Computed values

Task: estimate the r²SCAN result for bare, flat fcc Cu(100) surface (cell cross-section parallel to the surface: 102 Å²) (remark: not checked against measurements).
Answer: share of surface-reflected electrons that conserve k∥ 1 and share of reflected electrons that change band 0.00

Task: estimate the r²SCAN result for fcc Ir(110) roughened by a half-monolayer strip of its own atoms between two straight steps (step spacing ≈ 15.4 Å, surface cell area 84 Å²) (remark: not checked against measurements).
Answer: share of surface-reflected electrons that conserve k∥ 0.46 and share of reflected electrons that change band 0.35